We ran PBEsol on CoFeMn (I4mm) (+2% axial strain in the [100] direction) and found that its total magnetic moment per atom is 2.11 μ_B/atom.
When SrCaBi (I4/mmm) is calculated with PBE, the bulk modulus K is 26 GPa.
When InYH6O6 (P-6) is calculated with PBEsol, the electron effective mass is 0.37 m₀.
We ran PBE on ordered Ta0.5Nb0.5P (Imm2) and found that its enthalpy of formation is -0.99 eV/atom.
In experiments on unstrained GaP0.5As0.5 (alloy, F-43m), the band gap is 2.05 eV. When ordered GaP0.5As0.5 (Cm) (-0.8% axial strain in the [001] direction) is calculated with GW (G0W0@PBEsol), the calculated band gap is 1.59 eV.
When Zn5MgO6 (Cm) is calculated with SevenNet-0 (machine-learned potential), the GH is 40.56 GPa and the Young's modulus E in the Hill approximation is 110.3 GPa.
We ran revPBE on a sheet of V2WS6 (at the lattice parameters of WMo2S6) and found that its electronic DOS in a window of about ±0.2 eV centered on the Fermi energy is 0.482 states/eV per atom, its electron spin polarization in an energy window around EF is 18.24 % and its max. atomic spin moment ms is 0.227 Bohr magnetons.
We ran PBE+D3(BJ) on CuBiCl4 (C2/m) and found that its enthalpy of formation is -0.79 eV/atom.